First-principles data

compound  space group  case  theory  result
beta-PtO2(110) surface  -  O termination above O and 2 Pt  r²SCAN  outward relaxation of surface O atoms relative to the slab center 0.06 Å
B1 LaAs(111) surface  -  half a layer of La termination above As  r²SCAN+rVV10  mean of the two principal surface stresses (tension positive) -0.5 N/m
Sr2MgBiSb(100) surface  Cmc2_1, no. 36  Sr2MgBiSb termination above Sr2MgBiSb, from the bulk band edges  r²SCAN+rVV10  VBM depth below vacuum 3.99 eV
monoclinic ZrO2  P2_1/c, no. 14  hafnium-for-zirconium substitution next to an aluminum-for-zirconium substitution  HSE  charge-state transition level (0/−1) referenced to the VBM 0.90 eV; charge-state transition level (0/−1) under the CBM 4.31 eV